Simulation summary

Calculations on an O atom (bonded to 1 Ga and 2 Zn at 1.85 to 1.93 Å) in amorphous GaZnO_x (Ga/Zn = 1/1) (undefected host, quenched structure no. 3) with r2SCAN with semicore states (remark: such values missed their lab check; a learned potential made the glass) yield a C_Q(¹⁷O) of 4.86 MHz.
Calculations on an O atom (bonded to 2 In and 1 Ga; 2.67 Å from the defect) at interstitial H (charge -1; as H on metal; nearest metals Ga at 1.6 Å, In at 1.9 Å, Ga at 2.9 Å, Ga at 3.3 Å and In at 3.6 Å) in amorphous In-Ga oxide (In:Ga = 1:2) with DFT-r2SCAN (remark: such values missed their lab check; a learned potential made the glass; usually not the lowest form at this charge) yield a C_Q(¹⁷O) of 4.45 MHz and an EFG asymmetry parameter η of 0.40.
Calculations on an O atom (bonded to 4 In; 3.46 Å from the defect) at interstitial H (charge +1; as a hydroxyl; nearest metals In at 2.6 Å, In at 2.6 Å, In at 2.7 Å, Zn at 2.8 Å and Zn at 2.9 Å) in amorphous InZnO_x (In/Zn = 2/1) with DFT-r2SCAN (remark: such values missed their lab check; a learned potential made the glass) yield a C_Q(¹⁷O) of 3.45 MHz and an EFG asymmetry parameter η of 0.49.
Calculations on an O atom (bonded to 3 Ga; 3.86 Å from the defect) at interstitial H (charge +1; as a hydroxyl; nearest metals Ga at 2.4 Å, Ga at 2.5 Å, Ga at 2.5 Å, Ga at 2.6 Å and Ga at 3.0 Å) in amorphous-phase Ga₂O₃ with DFT-r2SCAN (remark: such values missed their lab check; a learned potential made the glass; the sign means little, as η is near 1) yield a C_Q(¹⁷O) of 4.96 MHz and an EFG asymmetry parameter η of 0.98.
With r2SCAN with semicore states, we obtain for an O atom (bonded to 2 In and 2 Zn at 2.03 to 2.31 Å) in amorphous InZnO_x (In/Zn = 1/5) (undefected host, quenched structure no. 6) (remark: such values missed their lab check; a learned potential made the glass) a C_Q(¹⁷O) of -2.55 MHz.
With HSE06 on r2SCAN geometries, we obtain for an O atom (bonded to 3 Ga; 3.39 Å from the defect) at an O vacancy holding one H (charge +1; as H on metal; the missing O was bonded to 3 Ga; nearest metals Ga at 1.8 Å, Ga at 1.9 Å, Ga at 2.9 Å, Ga at 3.5 Å and Zn at 3.5 Å) in amorphous GaZnO_x (Ga/Zn = 2/1) (remark: such values missed their lab check; a learned potential made the glass) a C_Q(¹⁷O) of 3.25 MHz.
Calculations on an O atom (bonded to 2 Ga and 1 Zn; 3.04 Å from the defect) at an O vacancy with one H 2.6 Å away (charge -1; as H on metal; the missing O was bonded to 3 In; the metals nearest to the vacant site are In at 1.5 Å, In at 2.0 Å, In at 2.3 Å, Ga at 3.1 Å and Zn at 3.2 Å) in amorphous In-Ga-Zn oxide (In:Ga:Zn = 2:3:1) with LAK on r2SCAN geometries (remark: such values missed their lab check; a learned potential made the glass; metals trap two of the electrons, and in HSE06 such forms are almost never as stable as charge +1) yield a C_Q(¹⁷O) of 5.57 MHz.
With LAK on r2SCAN geometries, we obtain for an O atom (bonded to 1 Ga and 3 Zn; 2.65 Å from the defect) at interstitial H (charge -1; as H on metal; nearest metals Zn at 1.7 Å, Zn at 1.7 Å, Ga at 2.6 Å, Ga at 3.0 Å and Zn at 3.6 Å) in amorphous mixed oxide of indium, gallium and zinc in the atomic proportions 1:3:2 (remark: such values missed their lab check; a learned potential made the glass; usually not the lowest form at this charge; the sign means little, as η is near 1) a C_Q(¹⁷O) of -3.32 MHz.
With DFT-r2SCAN, we obtain for an O atom (bonded to 3 In and 1 Ga; 2.89 Å from the defect) at an O vacancy holding one H (charge -1; as H on metal; the missing O was bonded to 4 In; nearest metals In at 2.1 Å, In at 2.2 Å, In at 2.3 Å, In at 2.4 Å and Ga at 2.7 Å) in amorphous InGaO_x (In/Ga = 2/1) (remark: such values missed their lab check; a learned potential made the glass; it may ionize in a larger cell; metals trap two of the electrons, and in HSE06 such forms are almost never as stable as charge +1) a C_Q(¹⁷O) of -2.60 MHz and an EFG asymmetry parameter η of 0.29.
Calculations on an O atom (bonded to 1 In, 2 Ga and 1 Zn at 1.87 to 2.57 Å) in amorphous mixed oxide of indium, gallium and zinc in the atomic proportions 2:1:3 (undefected host, quenched structure no. 6) with r2SCAN with semicore states (remark: such values missed their lab check; a learned potential made the glass) yield a C_Q(¹⁷O) of 3.26 MHz.
With DFT-r2SCAN, we obtain for an O atom (bonded to 2 In and 2 Zn; 2.65 Å from the defect) at an O vacancy with one H 2.2 Å away (charge -1; as H on metal; the missing O was bonded to 2 In and 1 Zn; the metals nearest to the vacant site are In at 1.6 Å, In at 1.8 Å, Zn at 2.3 Å, In at 3.2 Å and In at 3.3 Å) in amorphous InZnO_x (In/Zn = 1/1) (remark: such values missed their lab check; a learned potential made the glass; the structure isn't a minimum in HSE06; it may ionize in a larger cell; metals trap two of the electrons, and in HSE06 such forms are almost never as stable as charge +1) a C_Q(¹⁷O) of -1.08 MHz and an EFG asymmetry parameter η of 0.54.
With LAK on r2SCAN geometries, we obtain for an O atom (bonded to 1 Ga and 3 Zn at 1.89 to 2.01 Å) in amorphous GaZnO_x (Ga/Zn = 1/2) (undefected host, quenched structure no. 5) (remark: such values missed their lab check; a learned potential made the glass) a C_Q(¹⁷O) of -2.16 MHz.
Calculations on an O atom (of a hydroxyl; neighbours Ga at 1.85 Å (which has 4 O), Zn at 2.13 Å (5 O); H at 0.981 Å; 0.98 Å from the defect) at interstitial H (charge -1; as a hydroxyl; nearest metals Ga at 2.3 Å, Ga at 2.5 Å, Ga at 2.6 Å, Zn at 2.7 Å and Ga at 2.9 Å) in amorphous GaZnO_x (Ga/Zn = 5/1) with LAK on r2SCAN geometries (remark: such values missed their lab check; a learned potential made the glass; metals trap two of the electrons) yield a C_Q(¹⁷O) of 6.30 MHz and an EFG asymmetry parameter η of 0.49.
Calculations on an O atom (bonded to 2 In and 1 Ga; 2.54 Å from the defect) at an O vacancy (charge +2; the missing O was bonded to 1 In and 2 Ga; nearest metals Ga at 1.7 Å, Ga at 2.3 Å, In at 2.5 Å, Ga at 3.0 Å and Ga at 3.2 Å) in amorphous In-Ga oxide (In:Ga = 1:5) with DFT-r2SCAN (remark: such values missed their lab check; a learned potential made the glass) yield a C_Q(¹⁷O) of 4.51 MHz and an EFG asymmetry parameter η of 0.67.
Calculations on an O atom (bonded to 3 In and 1 Ga; to 4 In without the defect; 2.38 Å from the defect) at an O vacancy (charge 0; the missing O was bonded to 2 Ga and 1 Zn; nearest metals Ga at 1.5 Å, Ga at 1.7 Å, Zn at 2.1 Å, Ga at 3.2 Å and In at 3.5 Å) in amorphous In-Ga-Zn oxide (In:Ga:Zn = 10:1:1) with LAK on r2SCAN geometries (remark: such values missed their lab check; a learned potential made the glass; it may ionize in a larger cell) yield a C_Q(¹⁷O) of -2.36 MHz.
Calculations on an O atom (bonded to 4 In; 2.69 Å from the defect) at interstitial H (charge -1; as H on metal; nearest metals In at 2.0 Å, In at 2.1 Å, In at 2.4 Å, In at 2.8 Å and In at 3.3 Å) in amorphous-phase In₂O₃ with LAK on r2SCAN geometries (remark: such values missed their lab check; a learned potential made the glass; usually not the lowest form at this charge) yield a C_Q(¹⁷O) of 3.22 MHz.